We ran HISS on the (100) surface of MoAl4 (I4/m) (16.4 Å film) and found that its mean density of states in a window of roughly ±0.2 eV centred on E$_{F}$ is 0.307 states/eV per atom.
When a slab cut parallel to the (010) plane of Au$_{3}$In$_{5}$Sn (≈14-Å-thick layer, film plane {110} in the underlying cubic frame, outermost In exchanged for Sb) is calculated with BEEF-vdW (remark: doubtful), the mean density of states in a window of roughly ±0.2 eV centred on E$_{F}$ is 0.372 states/eV per atom.
We ran r²SCAN+SOC on WRh5 (Amm2) and found that its mean density of states in a window of roughly ±0.2 eV centred on E$_{F}$ is 0.973 states/eV per atom.
We ran DFT (PBEsol) on Zr$_{2}$TiZn$_{3}$ (P4/mmm) and found that its mean density of states in a window of roughly ±0.2 eV centred on E$_{F}$ is 0.330 states/eV per atom, its shear modulus (VRH average) is 52.44 GPa, its Young's modulus E in the Hill approximation is 137.4 GPa, its stiffness matrix element C11 is 153.5 GPa, its stiffness matrix element C12 is 100.6 GPa and its stiffness matrix element C13 is 106.0 GPa.
When a slab cut parallel to the (100) plane of RuCuAl$_{4}$ (roughly 12 Å in thickness, outermost Al sites occupied by Ga) is calculated with DFT (PBEsol), the mean density of states in a window of roughly ±0.2 eV centred on E$_{F}$ is 0.417 states/eV per atom.
When the (001) surface of Ba4In2O (I41/amd) (22.8 Å film) is calculated with DFT (r2SCAN), the mean density of states in a window of roughly ±0.2 eV centred on E$_{F}$ is 0.815 states/eV per atom.
We ran r²SCAN+SOC on Ti4MoIr5 (P4/mmm) and found that its mean density of states in a window of roughly ±0.2 eV centred on E$_{F}$ is 0.828 states/eV per atom.
When a slab cut parallel to the (100) plane of WRh$_{2}$Cu (approximately 8 Å in thickness, {110}-oriented in the parent tetragonal frame, nickel in place of the outermost copper) is calculated with DFT (PBEsol), the mean density of states in a window of roughly ±0.2 eV centred on E$_{F}$ is 1.105 states/eV per atom.
We ran DFT (PBEsol) on a (001) film of Pt6Cu5Sb (about 12 Å thick (on the ordered crystal's own axes), with Au for the outermost Cu) and found that its mean density of states in a window of roughly ±0.2 eV centred on E$_{F}$ is 0.476 states/eV per atom.
We ran hybrid DFT (HSE06) on a slab cut parallel to the (100) plane of LaIrGeN (approximately 10 Å thick, indexed in the ordered unit cell, with Ru on the outermost Ir sites) and found that its mean density of states in a window of roughly ±0.2 eV centred on E$_{F}$ is 0.291 states/eV per atom.
When Hf$_{2}$TaRu(110) surface (P4/mmm) (9.1 Å thin film) is calculated with DFT (PBEsol), the mean density of states in a window of roughly ±0.2 eV centred on E$_{F}$ is 0.851 states/eV per atom.
When BaPd2P4 (I4/mmm) is calculated with r²SCAN+rVV10, the mean density of states in a window of roughly ±0.2 eV centred on E$_{F}$ is 0.271 states/eV per atom.